Simulation summary

Formula & Case & Functional & ²⁷Al nuclear quadrupole coupling constant (NQCC) [MHz] & Spin density integrated over the atom's Voronoi cell [electrons] \\
\hline
wurtzite AlN & Mo substituting for Al, charge -1, spin 2, about C1 symmetry, nucleus: Al with 4 N at 1.82 to 1.90 Å, 3.19 Å from the atom with the most spin & r2SCAN on HSE06 geometries & -4.64 & 0.035 \\
alpha-Al₂O₃ & Zr substituting for Al adjacent to Y substituting for Al, charge 0, spin 1/2, about C3 symmetry, nucleus: Al with 6 O at 1.84 to 2.01 Å, 3.52 Å from the atom with the most spin, mean of 3 alike & PBEsol on HSE06 geometries & -4.31 & 0.001 \\